| Formula | System | Theory | Remark | log10(r_fwd / s⁻¹) per site at 400 °C, reverse reaction neglected |
|---|---|---|---|---|
| clean Mo(110) surface | reaction MoCl5 → MoCl4* + Cl* at a full inhibitor layer of N,N-dimethylaniline (bound by PhNMe2 → C8H10N* + ½ H2; 2.0 per nm²), 10 Pa gas pressure, 1.54 nm² cell | transition-state theory on r²SCAN+rVV10 | not checked against measurements; with estimated vibrations | 4.1 |